Calculated properties

CCSD(T)//ωB97X-D3(BJ) gives the gas-phase ligand exchange TiF4 + Al(C2H5)3 → Ti(C2H5)F3 + Al(C2H5)2F (remark: not checked against measurements) a molar reaction enthalpy ΔrH at T = 298 K of -34.4 kJ/mol.

r2SCAN predicts that copper at the coincidence-lattice interface of rhodium (111) with the (0001) face of β-phase Si3N4 (solute at an Rh site, 3.3 Å from the interface plane, 1.56 nm² of interface per solute atom, matching 25:3 surface unit cells, rotated 30°, Si3N4 at 2% and 2% strain) (remark: not checked against measurements; an idealized interface, with no sites tried inside the Si3N4) has a segregation energy relative to a substitutional site in bulk Rh (negative = favorable segregation) of -0.24 eV.

rev-vdW-DF2//r2SCAN+rVV10 gives thiophene adsorbed on fluorinated α-Al2O3(0001), with 15.3 bridging F per nm² (associative (non-dissociative) adsorption at 0.73 nm⁻²) (remark: not checked against measurements) a ΔE_ads (negative means binding) of -0.29 eV.

PBEsol ΔSCF on r2SCAN geometries predicts that an N atom (bonded to 4 Ti at 1.94 to 2.32 Å and 1 La at 2.34 Å; bonded to the added La; in the electrode's outer plane) at La on Ti's site (0.5 Å outside the electrode's outer plane) in a stack of monoclinic HfO2(010) between TiN(001) electrodes with 3.7 more O per nm² (remark: atoms' shifts narrowly missed their lab check; one small model of the interface) has a N 1s binding energy shift with respect to the same atom without the defect of -0.50 eV, an initial-state contribution to the N 1s core-level shift relative to the same atom without the defect of -0.54 eV and a final-state (screening) contribution to the N 1s binding energy shift relative to the same atom in the defect-free structure of 0.04 eV.

HSE06 ΔSCF on r2SCAN+rVV10 geometries gives a C atom (bonded to H, 2 C and Ru; one of 9 alike) of intact adsorbed RuCp2 on bare Si(100), with buckled dimers (p(2×2)) (coverage 0.85 per nm²) (remark: not checked against measurements; partly dissociated, with a bond stretched by over 18%) a core-level C 1s binding-energy shift (relative to C bonded to H, 2 C and Ru in gaseous RuCp2) of -0.07 eV.

optB88-vdW//rev-vdW-DF2 gives HCO adsorbed on F-precovered Mo(110) with 10.7 F atoms per nm² (lateral cell area: 1.12 nm²) (remark: the same calculation in rev-vdW-DF2 missed its lab check on clean surfaces; the layer rearranges into a higher form than its reference, and a lower one may exist; the layer has a lower arrangement that the search missed) an E_form (ref. CH4(g), H2O(g), H2(g)) of 0.35 eV and an E_ads − E_ads(clean surface), positive if weaker of 0.19 eV.

rev-vdW-DF2 gives the dissociation step Al(CH3CH(CH2)CH3)3Cl(ad) → Al(CH3CH(CH2)CH3)3(ad) + Cl(ad) on the Al/Rh-terminated RhAl(110) slab (remark: the barrier may be too low, as DFT didn't follow the whole path) an Al–Cl distance in the transition state, breaking bond of 3.56 angstrom, a magnitude of the TS imaginary frequency with the slab atoms held fixed of 20 1/cm, a q_ads(TS), net Bader charge of -0.66 e and a ZPVE correction to the forward barrier height of 0.02 eV.

r2SCAN gives an O atom (bonded to 1 In and 2 Zn; 1.71 Å from the defect) at interstitial H (charge +1; as a hydroxyl; nearest metals Zn at 2.3 Å, Ga at 2.4 Å, Zn at 2.4 Å, In at 2.6 Å and Zn at 2.7 Å) in a-InGaZnO4 model prepared by cooling at 3 K/ps (remark: such values missed their lab check; a learned potential made the glass) a C_Q(¹⁷O) of 4.51 MHz and an EFG asymmetry parameter η of 0.04.